Simulation summary

At the r2SCAN+rVV10 level, Ag4 Au1 Te5 [I4/m] shows a shear modulus G of 21.4 GPa, a Young's modulus E of 57.9 GPa, a ν of 0.35, a density ρ of 8.67 g cm⁻³, a hydrostatic bulk modulus of 64.2 GPa and a universal anisotropy factor AU of 3.0.
At the r2SCAN meta-GGA level, C15 NaAu2 shows a shear modulus G of 30.9 GPa, a Young's modulus E of 82.5 GPa, a ν of 0.34, a density ρ of 11.5 g cm⁻³, a hydrostatic bulk modulus of 83.9 GPa and a universal anisotropy factor AU of 0.48.
At the r2SCAN+U level, CaNiVO(PO4)2 [Pnma] shows a shear modulus G of 50.7 GPa, a Young's modulus E of 129 GPa, a ν of 0.27, a density ρ of 3.56 g cm⁻³, a hydrostatic bulk modulus of 85.9 GPa and a universal anisotropy factor AU of 0.84.
At the r2SCAN+rVV10 level, F3 O1 V1 [P2_1/c] shows a shear modulus G of 14.7 GPa, a Young's modulus E of 35.8 GPa, a ν of 0.21, a density ρ of 3.25 g cm⁻³, a hydrostatic bulk modulus of 19.6 GPa and a universal anisotropy factor AU of 1.1. Experiment gives F3 O1 V1 (phase not stated) a density of 2.459 g/cm³ (293 K, pycnometry).
According to r2SCAN meta-GGA, Ba2 Ca1 O6 U1 [P2_1/c] has a shear modulus G of 45.3 GPa, a Young's modulus E of 119 GPa, a ν of 0.31, a density ρ of 6.58 g cm⁻³, a hydrostatic bulk modulus of 103 GPa and a universal anisotropy factor AU of 0.08.
According to r2SCAN meta-GGA, In5 Ni1 [Pmma] has a shear modulus G of 22.5 GPa, a Young's modulus E of 60.0 GPa, a ν of 0.33, a density ρ of 7.87 g cm⁻³, a hydrostatic bulk modulus of 59.9 GPa and a universal anisotropy factor AU of 0.14.
According to r2SCAN meta-GGA, Sr3PdCu [P21/m] has a shear modulus G of 12.7 GPa, a Young's modulus E of 32.3 GPa, a ν of 0.27, a density ρ of 4.31 g cm⁻³, a hydrostatic bulk modulus of 23.4 GPa and a universal anisotropy factor AU of 1.3.
According to r2SCAN meta-GGA, Al1 Pt8 [I4/mmm] has a shear modulus G of 76.9 GPa, a Young's modulus E of 210 GPa, a ν of 0.37, a density ρ of 19.5 g cm⁻³, a hydrostatic bulk modulus of 262 GPa and a universal anisotropy factor AU of 0.50.